| Crystal | Space group | Method | Largest spin moment within a sphere [μB] | Best other order less best altermagnet [meV per magnetic atom] |
|---|---|---|---|---|
| silver chromium hafnium selenide (AgCrHfSe4) | Imma | r2SCAN | 2.97 | -39 |
| Mn2Ir | Pnma | r2SCAN | 3.68 | -72 |